First-principles data

[HSE06 on r2SCAN+rVV10 geometries] lithium- and phosphorus-codoped wurtzite AlN, with 16.7% and 16.7% of cation sites occupied, respectively, zero stress, single Al32Li8P8N48 SQS, lowest-energy unconstrained switching path found, 48 f.u. reversed (remark: the saddle is unconfirmed): computed band-gap energy (at the transition state) = 2.3 eV
[BEEF-vdW on rev-vdW-DF2 geometries] bare rutile SnO2(110), ordered monolayer of the thiol C6HF5S (R-SH → RS* + H*, R = pentafluorophenyl, H* on a surface anion), 2.33 molecules per nm², 1 per cell (remark: this kind of calculation missed its lab check; sensitive to the slab's thickness; such changes were mostly too negative): Φ_coated − Φ_uncoated (step in E_vac at zero band bending) = -0.29 eV
[CCSD(T)//ωB97X-D3(BJ)] vapor-phase ligand metathesis of HfF4 with SiH(CH3)3 giving HfHF3 and SiF(CH3)3 (remark: not checked against measurements): molar reaction enthalpy ΔrH at T = 298 K = 61.4 kJ mol⁻¹
[HSE] monoclinic HfO2, lutetium-for-hafnium substitution paired with a lutetium-for-hafnium substitution (Lu_{Hf}–Lu_{Hf}), total magnetization (μB): 0 for q = 0, 1 for q = -1, metastable minimum for q = -1 (remark: one charge is never the lowest (negative U); from an extrapolated curve; such values missed their lab check): E_rel (q = 0, from the q = -1 geometry) = 2.65 eV
[LC-ωPBE-D3(BJ)/SMD//B3LYP-D4] Si-O bond breaking by HF(aq) in SiO2 modeled as a SiF3-OSi(OH)3 cluster, 1 extra explicit H2O, etchant concentration 1 mol/L, stepwise via adduct (remark: this method missed its lab check; rough, as its top isn't a saddle): overall free-energy barrier ΔG‡ (25 °C, largest climb from the reactants or any earlier minimum) = 43.5 kJ mol⁻¹, log10 of the Eyring rate constant per bond (s⁻¹) at 25 °C and 1 M etchant = 5.2
[CCSD(T)//ωB97X-D3(BJ)] gas-phase dissociative ionization e⁻ + InCpMe2 → InMe2⁺ + Cp + 2 e⁻ (remark: not checked against measurements): 0 K thermochemical limit for the reaction = 8.51 eV
[r2SCAN + T-matrix and Boltzmann transport] GaSb-I, magnesium at an interstitial site (Mg_{i}), net charge +2 per defect, number density 1 x 10^20/cm^3, scattering by free charge carriers excluded (remark: this method missed its lab check on dopants that give free carriers; the defect's scattering is probably a little low): mean phonon scattering rate at 0.5 THz due solely to defect-induced IFC changes = 0.0068 ns⁻¹, mean phonon scattering rate at 1 THz due solely to defect-induced IFC changes = 0.22 ns⁻¹, mean phonon scattering rate at 1.5 THz due solely to defect-induced IFC changes = 9.6 ns⁻¹, mean phonon scattering rate at 2 THz due solely to defect-induced IFC changes = 37 ns⁻¹, mean phonon scattering rate at 3 THz due solely to defect-induced IFC changes = 21 ns⁻¹
[r2SCAN+rVV10] Ba-substituted polar orthorhombic Hf0.5Zr0.5O2 with Ba on 3.12% of cation sites and 1.56% of the O sites vacant to compensate it, ε = -3% (biaxial), (001) film, Zr16Hf15BaO63 SQS supercell, uniform P reversal, spacer and polar layers trading places (remark: this method missed its lab check; real films switch at far lower fields): intrinsic Ec from the steepest slope of the path (forward) = 15.1 MV/cm, Ec (intrinsic, max. path slope, backward) = 11.1 MV/cm
[rev-vdW-DF2] atomic oxygen adsorbed on the Mo(110) surface with 1.7 preadsorbed acetylacetonate ligands per nm², 1.75 nm² cell, acac: acetylacetonate (remark: the search may have missed a lower arrangement of the layer): sum of net atomic Bader charges over the adsorbate = -1.10 e, Δφ on adsorption = -0.07 eV, highest adsorbate normal-mode frequency (harmonic approximation) = 483 cm^-1
[transition-state theory on r2SCAN+rVV10] single silicon atom on the (100) face of platinum (remark: this method missed its lab check on barriers): single-path hopping rate in the most favorable direction at 25 °C = 1.7e-14 s⁻¹, single-path hopping rate in the most favorable direction at 100 °C = 3.9e-09 s⁻¹, single-path hopping rate in the most favorable direction at 250 °C = 0.0051 s⁻¹, single-path hopping rate in the most favorable direction at 400 °C = 13 s⁻¹
[r2SCAN+rVV10] m-ZrO2 (-111) slab in vacuum (P21/c, 6 cation layers), 2 × H2O on each surface, 1 Sr replacing Zr with 1 O vacancy per 44 Å², dopants in cation layer 1 (remark: not checked against measurements; includes a lasting rearrangement of the host): solution energy relative to rock-salt SrO and monoclinic ZrO2 = -0.637 eV per Sr
[HSE] wurtzite GaN (space group P63mc), Mn on Ga's site next to S on N's site, in its lowest form at each charge (remark: the pair may not be bound; a doubtful electronic state; it may have changed its form; not checked against measurements): thermodynamic transition level ε(+2/+1) relative to the valence band maximum at a hydrostatic volumetric strain of +1.5% = 0.334 eV
[rev-vdW-DF2] clean Ru(0001), band of the antisymmetric deformation of CH3 bonded to N (mixed with the umbrella of CH3 bonded to N; the lower in wavenumber of 2 such; 4 modes per cell) at the reacting site after the step Ta(NMe2)5 → Ta(NMe2)4* + NMe2*, cell area 1.0 nm² (remark: not checked against measurements; the product may have lower forms): IIR per cell (E ⊥ surface) = 0.2 km/mol
[r²SCAN] InGaZnO4 in the amorphous state, O atom (bonded to 1 In, 1 Ga and 2 Zn; 3.64 Å from the defect) at an O vacancy (charge +2; the missing O was bonded to 1 In, 1 Ga and 2 Zn; nearest metals Zn at 1.9 Å, Ga at 2.0 Å, Zn at 2.4 Å, In at 2.5 Å and Ga at 3.2 Å) (remark: such values missed their lab check; a learned potential made the glass): nuclear quadrupole coupling constant C_Q of ¹⁷O = 1.89 MHz, quadrupole asymmetry parameter η = 0.21
[optB88-vdW//rev-vdW-DF2] reaction 1/2 [CoCl2]2(g) + 5/3 SiH3N(CH3)2(g) → CoSi(s) + 2/3 SiCl3N(CH3)2(g) + CH3NCH2(g) + 3 H2(g) (remark: this method missed its lab check, putting depositions too far uphill): electronic contribution to the reaction energy = -2.08 eV, reaction free energy ΔG(T = 200 °C, pi = 1 bar for each gas) = -3.45 eV, reaction free energy ΔG(T = 300 °C, pi = 1 bar for each gas) = -3.68 eV, reaction free energy ΔG(T = 400 °C, pi = 1 bar for each gas) = -3.92 eV
[r²SCAN] WC (space group P-6m2), Sn migration by the vacancy mechanism, on C's site, paired with a vacancy of C, rich limits set by the pure elements or spontaneous vacancies, ignoring other compounds (remark: this method missed its lab check; an upper bound; diffusion in real samples may be far faster): activation energy for diffusion including vacancy formation in the tungsten-rich limit = 5.79 eV, activation energy for diffusion including vacancy formation in the carbon-rich limit = 6.25 eV
[LAK on r2SCAN geometries] amorphous Ga2O3, O atom (bonded to 3 Ga; 3.74 Å from the defect) at an O vacancy (charge 0; the missing O was bonded to 3 Ga; nearest metals Ga at 1.6 Å, Ga at 1.8 Å, Ga at 2.1 Å, Ga at 3.1 Å and Ga at 3.3 Å) (remark: such values missed their lab check; a learned potential made the glass): nuclear quadrupole coupling constant C_Q of ¹⁷O = 5.40 MHz
[ωB97X-D3(BJ)] the gas-phase ligand exchange PtF6 + GeH4 → PtHF5 + GeH3F (remark: a species has a lower, rearranged form): molar reaction entropy ΔrS at T = 298 K and p = 1 bar = 55.0 J/(mol K), zero-point energy correction to the reaction enthalpy = 0.9 kJ mol⁻¹
[r2SCAN+rVV10] sixfold-coordinated site on the α-AlF3 (01-12) surface, top Al atom (originally bonded to 6 F) carrying 3 CH3 (the surface has 3 F fewer), 1.92 nm² surface cell: Bader charge of the Al atom = 2.44 e, Σq_Bader over the ligands = -2.20 e, outward displacement of the Al atom = 1.72 Å, smallest bond length linking the aluminum atom to the surface = 1.81 Å, Nb(Al–surface), remaining = 1
[HSE06 (relaxed in HSE06) + transition-state theory with r2SCAN prefactors] H at an interstitial site in amorphous In-W-Zn oxide (In:W:Zn = 3:1:2 at. ratio), realization no. 4 of the 155-atom cell (remark: a learned potential made the glass; the activation energy is too high, to judge by measurements on In-Ga-Zn oxides): log10 of the defect diffusion coefficient in cm²/s at 100 °C, with the Fermi level at the CBM and trapping at charge -1 = -22.1, log10 of the defect diffusion coefficient in cm²/s at 200 °C, with the Fermi level at the CBM and trapping at charge -1 = -17.9, log10 of the defect diffusion coefficient in cm²/s at 300 °C, with the Fermi level at the CBM and trapping at charge -1 = -15.2, log10 of the defect diffusion coefficient in cm²/s at 400 °C, with the Fermi level at the CBM and trapping at charge -1 = -13.3
[HSE06 ΔSCF on r2SCAN geometries] rhombohedral perovskite AlLaO3, zinc-for-aluminum substitution (Zn_{Al}), charge -1, atom: O with 1 Al at 1.83 Å, 1 Zn at 2.03 Å and 4 La at 2.44 to 2.90 Å, 2.0 Å from the defect (remark: such values missed their lab check): ΔBE(O 1s) vs. defect-free bulk = -0.48 eV
[r2SCAN+rVV10] HfI4 on 1 ML H-capped Si(111) (one H atop each top Si), undissociated, 0.87 molecules/nm² (remark: not checked against measurements): E_slab+ads − E_slab − E_ads,free = -0.41 eV
[r2SCAN on HSE06 geometries] alpha-quartz SiO2 (space group P3221), Ga on Si's site next to interstitial Cu, charge -1, spin 1/2, about C1 symmetry, nucleus: O with 1 Si at 1.60 Å, 1 Ga at 1.85 Å and 1 Cu at 1.96 Å, 1.96 Å from the atom with the most spin (remark: this charge is never the stable one): Voronoi atomic spin population ρ = 0.030 electrons
[LAK on r2SCAN geometries] amorphous gallium-zinc oxide (1:1 Ga:Zn), Ga atom (bonded to 5 O; 3.89 Å from the defect) at an O vacancy holding one H (charge -1; as H on metal; the missing O was bonded to 2 Ga and 1 Zn; nearest metals Zn at 1.7 Å, Ga at 1.9 Å, Zn at 2.5 Å, Zn at 3.0 Å and Ga at 3.1 Å) (remark: such values missed their lab check; a learned potential made the glass; metals trap two of the electrons; includes a lasting rearrangement of the glass): ⁷¹Ga QCC (C_Q) = 20.3 MHz
[HSE] C interstitial near the amorphous HfO2/amorphous InGaZn4O7 interface, 0.4 Å into the amorphous HfO2 from interface 2, bonded to 3 O at charge +4, bonded to 2 O + 1 Zn at charge +2, Fermi level at the VBM of amorphous InGaZn4O7, against graphite (remark: one site in one model; not checked against measurements): E^f (q = +2) = -3.18 eV
[PBEsol on HSE06 geometries] α-Al2O3 (space group R-3c), Y on Al's site next to Y on Al's site, charge -1, spin 1/2, about C1 symmetry, nucleus: O with 3 Al at 1.79 to 1.97 Å and 1 Y at 2.11 Å, 3.25 Å from the atom with the most spin (remark: the sign means little, as η is near 1): nuclear quadrupole coupling constant of ¹⁷O = -2.89 MHz
[r2SCAN+rVV10 + harmonic transition-state theory on rescaled r2SCAN geometries and vibrations] AlTi2C (space group P63/mmc), P_{i} migration, transport along [001], the axis of lowest mobility (remark: not checked against measurements; most of the impurity would be trapped at vacancies, so a measured diffusivity would be lower): base-10 logarithm of the diffusivity D (m²/s) at 100 °C = -83.5, base-10 logarithm of the diffusivity D (m²/s) at 400 °C = -48.9, base-10 logarithm of the diffusivity D (m²/s) at 800 °C = -32.8, activation energy for diffusion from the Arrhenius slope at 400 °C = 5.75 eV, log10 of the diffusion pre-exponential factor D0 (m²/s) at 400 °C = -5.8
[RPBE//r2SCAN+rVV10] reconstructed hydroxylated tetragonal SrTiO3(001), SrO-terminated, with OH bridging two Sr and lattice OH, after adsorbing 6.6 HF per nm², reaction HF(g) → HF(surface, split or whole), 1.21 nm² surface cell (remark: not checked against measurements; a rebuilt layer, which a real surface needn't reach): integral reaction energy at this coverage, averaged from zero coverage = -1.14 eV, mean energy change of the reaction on going from 5.0 nm⁻² to this coverage = -0.88 eV
[r²SCAN] amorphous In-Ga-Zn oxide (In:Ga:Zn = 2:1:1), hydroxyl's O at interstitial H (charge +1) (remark: such values missed their lab check; a learned potential made the glass; some sites aren't minima in HSE06; some sites include a lasting rearrangement of the glass): mean magnitude of the ¹⁷O quadrupolar coupling constant C_Q over the 3 sites coordinated by 1 In and 2 Zn = 4.48 MHz
[harmonic transition-state theory on r2SCAN+rVV10//rev-vdW-DF2] decomposition of AlH(CH3)2* to AlH(CH3)* + CH3* on CH2CHCH2-covered Al/Ir-terminated IrAl(110) at 2.9 CH2CHCH2/nm², surface cell area 1.02 nm² (remark: the same calculation in rev-vdW-DF2 missed its lab check on clean surfaces' barriers; a bond is so stretched that an adsorbate may be little more than its pieces; the barrier may be far too high, as the path may not begin at the reactant's lowest pose): base-10 logarithm of the per-site reverse rate constant in s⁻¹ at 300 °C and unit coverages = -2.0
[RPBE//rev-vdW-DF2] reaction Cu(hfac)(vtms)* → Cu(CF3C(O)CC(CF3)O)(vtms)* + H* on Al/Cu-terminated θ-CuAl2(101), hfac: hexafluoroacetylacetonate, vtms: vinyltrimethylsilane, SiC5H12 (remark: a much lower path may exist): activation energy from the adsorbed reactant = 1.60 eV, transition-state energy referenced to the vapour-phase reactant = 1.40 eV
[optB88-vdW//rev-vdW-DF2] reaction Ni(iPr-dad)2* → Ni(CH3CH(CH2)NCHCHNCH(CH3)CH3)(iPr-dad)* + H* on Al-terminated NiAl(100), iPr-dad: 1,4-diisopropyl-1,4-diazabutadiene (remark: the same calculation in rev-vdW-DF2 missed its lab check): activation energy from the adsorbed reactant = 1.21 eV, transition-state energy referenced to the vapour-phase reactant = -1.70 eV